Calculated properties

According to r2SCAN, diffusion of Au along the Rh(111)–α-quartz SiO2(0001) coincidence boundary, SiO2 being O-terminated (near-coincidence 13:4 cell, rotated through 13.9°, SiO2 layer under -1.5% and -1.5% in-plane strain) (remark: this method missed its lab check; an idealized interface) has an energy of Au in the substitutional position above its ground-state configuration there of 0.00 eV, a ΔE(Au_Rh–V_Rh) vs. the lowest-energy Au configuration there of 0.24 eV and an excess energy of interstitial or interstitialcy Au over the most favorable Au state there of 1.04 eV.
At the r2SCAN level, W on an Al site at the Σ5 (310)[001] symmetric tilt grain boundary of θ-phase CuAl2 (Al substitutional site, 1.6 Å off the boundary plane, 1 solute/0.91 nm²) (remark: not checked against measurements) shows a solute binding energy relative to a substitutional site in bulk CuAl2, negative if bound of 0.11 eV.
At the r2SCAN level, Al at the Ir(111)/Ti(0001) coincidence interface (1 solute per 1.02 nm², 16:13 surface unit cell match, twist angle 13.9°, Ti strain 2.7% and 2.7%) (remark: this method missed its lab check; an idealized interface, with no sites tried inside the Ti; the interface's composition is only metastable; a lower structure may exist; the conductor would break within itself first) shows a ΔW_sep per solute atom (Rice-Wang), solute on the Ir fracture surface, negative for embrittlement of -0.49 eV and a Δ(2γ_int), solute on the Ir fracture surface of -0.08 J/m2.
At the r2SCAN-D4//ωB97X-D3(BJ) level, the GaF2 + GeH3F abstraction channel of the gas-phase GaF3 + GeH3 reaction shows a 298 K reaction enthalpy of -19.9 kJ mol⁻¹.
According to optB88-vdW//rev-vdW-DF2, the elementary step CHC* + * → C2* + H* on NiAl(100) with Al termination (remark: not checked against measurements) has a ΔE_rxn (species adsorbed separately) of 0.12 eV.
According to HSE06, a strontium dopant on an indium site in ordered In0.25Al0.75As in P-43m (alloy with ordered site occupancies) (remark: not checked against measurements) has a ZPL of the conduction-band-to-defect transition (initial charge state 0) of 1.66 eV, a lattice reorganization energy λ (e⁻ capture, initial q = 0) of 0.22 eV, a mean energy of the phonons coupled to electron capture by a center of charge 0 of 27 meV, a classical nonradiative multiphonon (NMP) barrier for electron capture in charge state 0 of 2.43 eV, a peak photon energy emitted if electron capture by the 0 charge state is radiative of 1.45 eV and an emission bandwidth at 300 K for electron capture by a center of charge 0 of 0.26 eV.
According to r2SCAN+rVV10, the etch reaction 1/2 Y2O3(s) + 3 HCl(g) + PEt3(g) → YCl3(PEt3)(g) + 1.5 H2O(g) of Y2O3 bulk in Ia-3 has a net reaction energy per atom removed of -0.40 eV.
At the LAK on r2SCAN geometries level, an O atom (bonded to 3 Ga; 2.73 Å from the defect) at interstitial H (charge +1; as a hydroxyl; nearest metals Ga at 2.4 Å, Ga at 2.4 Å, Ga at 2.5 Å, Ga at 2.5 Å and Ga at 2.6 Å) in a-Ga2O3 (remark: such values missed their lab check; a learned potential made the glass) shows a ¹⁷O quadrupolar coupling constant C_Q of 5.02 MHz.
At the DD-PBE0 on HSE06 geometries level, a gold dopant on a silicon site in 4H-silicon carbide (4H polytype, charge -2, spin 1/2, on the hexagonal site of Si, about Cs symmetry, nucleus: Au with 4 C at 2.14 to 2.17 Å, part of the defect and with the most spin) shows a net spin within the atom's Voronoi cell of 0.243 electrons.
According to r2SCAN ΔSCF on r2SCAN+rVV10 geometries, a C atom (in C12H9Co2O6; bonded to 3 H and C; one of 3 alike) of reacted dicobalt hexacarbonyl tert-butylacetylene (split into C12H9Co2O6 (on Pt) and H (on Pt)) on bare Pt(111) (coverage 0.94 per nm²) (remark: not checked against measurements; other products may be lower) has an initial-state part of the C 1s shift (relative to C bonded to 3 H and C in gaseous CCTBA, after adding the adsorbate-free surface's work function) of 0.53 eV.
According to r2SCAN-D4/SMD//B3LYP-D4, Si-C bond oxidation of SiF3-CH2SiH3 (cluster model for SiC or SiCO) by aqueous H2O2/F⁻ (+3 explicit H2O, [preassociated etchant] = 1 M, stepwise oxidation) (remark: this method missed its lab check; the change with temperature is unreliable) has a log10 of the Eyring rate constant per bond (s⁻¹) at 80 °C and 1 M preassociated etchant of 2.6.
According to RPBE//rev-vdW-DF2, the reaction Ir(EtCp)(cod)* + O* → Ir(cyclo[C(CHCH3)CHCHCHCH])(cod)* + OH* on Ir(211) precovered with 7.7 O per nm² (1.82 nm² cell, cod: 1,5-cyclooctadiene) has an activation barrier from reactants adsorbed at infinite separation of 0.52 eV.
At the r2SCAN level, a lithium dopant on a zinc site next to a lithium dopant on a zinc site in IGZO (InGaZnO4) in P2/m (cation-ordered structure, total magnetic moment 1 μB for q = -1 and 0 μB for q = -2) (remark: the pair isn't bound at some charges; such values missed their lab check) shows a 1D effective phonon energy ħΩ, charge -1, -1/-2 CCD of 20 meV, a Franck–Condon energy EFC in final charge state -2, from the ground-state geometry of initial charge state -1 of 1.39 eV, a SHR in charge state -2, from the geometry of charge state -1 of 40 and a 1D effective phonon energy ħΩ, charge -2, -1/-2 CCD of 31 meV.
At the HSE06 level, a boron dopant on a magnesium site next to a nitrogen dopant on an oxygen site in magnesium oxide (MgO) (charge +1, spin 1/2, about Cs symmetry, nucleus: Mg with 5 O at 1.99 to 2.18 Å, 1 N at 2.23 Å and 1 B at 2.46 Å, 2.23 Å from the atom with the most spin, mean of 2 alike) (remark: this charge is never the stable one; the isotropic part lacks core polarization) shows a principal value of A(²⁵Mg) with the lowest magnitude of -0.61 MHz, a ²⁵Mg A-tensor eigenvalue ranked second by absolute value of 1.74 MHz and a ²⁵Mg HFC principal component Aii (largest in magnitude) of 1.75 MHz.
According to r2SCAN, an N dangling bond (backed by two Si and one Ga) with added F near the interface of Si3N4 on the polar faces of Al0.25Ga0.75N (1.1 Å into the amorphous Si3N4 from interface 1, the metal face, (0001), of Al0.25Ga0.75N against Si3N4) (remark: one site in one model; the site was built around H, so may be tight; a lower structure may be missing; the passivant doesn't stay bonded at the defect; the defect moves or rebonds away from this site; not checked against measurements) has a fluorine binding energy (positive when bound, relative to the free atom) for a charge-conserving reaction at q = -1 of 1.62 eV, an energy gain on capture of a neutral F atom from vacuum (Fermi level at the centre of the Al0.25Ga0.75N gap, positive if exothermic) of 1.62 eV and a F binding energy Eb (free-atom reference, positive if bound, EF at the Al0.25Ga0.75N CBM) of 2.55 eV.
According to TASK on r2SCAN geometries, GaSb (F-43m) with Ge on 6.25% of the Ga sites (1.1×10²¹ cm⁻³) (periodic array of neutral dopants, at the undoped r2SCAN+rVV10 lattice, no spin-orbit coupling) (remark: not checked against measurements) has a number of conduction-band electrons per donor of 1.